crystal, symmetry, theory, result
Ba1 O6 V1 W1, No. 5, r2SCAN+U, E_VBM − E_VBM(opposite spin) 1.47 eV; conduction band edge splitting ΔEc between spin channels 0.62 eV
Ag5 Bi1 Te6, No. 12, r2SCAN+rVV10, orbital-resolved DOS at EF for Ag 4d (eV⁻¹ per Ag atom) 0.17; orbital-resolved DOS at EF for Bi 6s (eV⁻¹ per Bi atom) 0.082; orbital-resolved DOS at EF for Bi 6p (eV⁻¹ per Bi atom) 0.19; orbital-resolved DOS at EF for Te 5s (eV⁻¹ per Te atom) 0.014; orbital-resolved DOS at EF for Te 5p (eV⁻¹ per Te atom) 0.81
Co2 Hf3 Rh1, No. 123, r2SCAN meta-GGA, magnetic moment per atom 0.4 μB/atom
Fe1 P2 Ta1, No. 62, r2SCAN meta-GGA, first-neighbor distance r(Fe–P) 2.28 Å; first-neighbor distance r(Ta–P) 2.51 Å
RbSH·H2O, No. 36, r2SCAN+rVV10, "a-axis hole mass mh,a 2.3 m_0; hole effective mass along the c axis 3.2 m_0; b-axis hole mass mh,b 19 m_0"
Bi1 Ni6 Y12, No. 204, r2SCAN meta-GGA, electric field gradient (EFG) Vzz at bismuth nuclei 0.00 ×10²¹ V/m²
Hf3Zr4Co2, C2/m, r2SCAN meta-GGA, unscreened Drude plasma frequency ħω_p 2.54 eV; smallest eigenvalue of the unscreened plasma frequency tensor 1.88 eV; lowest bulk plasmon energy 16.65 eV; solar absorptance at zero transmittance 41 %; light transmittance τv of a 10 nm layer 21 %; width of the photon-energy range with hyperbolic dispersion 0.00 eV
Br1 Ga1 S1, No. 31, r2SCAN+rVV10, effective mass of electrons 0.38 m_0